Simulation summary

| formula | system | theory | remark | result |
|---|---|---|---|---|
| Si-O hydrolysis step in acidic wet etching of SiO2 (modeled by the Si(OSiH3)F2-OSiH3 cluster) with aqueous H3O⁺ | microsolvated with 1 extra H2O, 1 mol·L⁻¹ etchant, associative (via adduct) | r2SCAN-D4/SMD//B3LYP-D4 | this method missed its lab check; with so few waters the separated reactants lie too high, so the etchant seems too reactive | Gibbs energy of the fourth intermediate relative to the separated reactants (adduct, 25 °C) 90.9 kJ/mol; Gibbs energy of the fifth intermediate relative to the separated reactants (adduct, 25 °C) 89.9 kJ/mol; Gibbs energy of the fourth transition state relative to the separated reactants (Si-O breaks, 25 °C) 90.9 kJ/mol; Gibbs energy of the product complex relative to the separated reactants (25 °C) 63.4 kJ/mol |
| aqueous-phase attack of the H2F3⁻ ion that cleaves the Si–N bond of Si(NH2)2(OH)-N(SiH3)2 (a cluster representing silicon nitride) | associative attack at 1 molar etchant, with 3 more water molecules included explicitly | PBE0-D3(BJ)/SMD//B3LYP-D4 | this method missed its lab check | Gibbs energy of the fourth intermediate relative to the separated reactants (adduct, 25 °C) 2.0 kJ/mol; Gibbs energy of the fifth intermediate relative to the separated reactants (adduct, 25 °C) -8.6 kJ/mol; Gibbs energy of the sixth transition state relative to the separated reactants (Si-N breaks, 25 °C) 3.0 kJ/mol; Gibbs energy of the product complex relative to the separated reactants (25 °C) -85.7 kJ/mol |
| aqueous SiF3-OSiH3 + H3PO4 reaction (Si–O cleavage, SiO2 cluster model) | microsolvated with 1 extra H2O, 1 mol·L⁻¹ etchant, associative (via adduct) | LC-ωPBE-D3(BJ)/SMD//B3LYP-D4 | this method missed its lab check | Gibbs energy of the fourth intermediate relative to the separated reactants (adduct, 25 °C) 39.8 kJ/mol; Gibbs energy of the fifth transition state relative to the separated reactants (Si-O breaks, 25 °C) 55.3 kJ/mol; Gibbs energy of the product complex relative to the separated reactants (25 °C) 39.5 kJ/mol |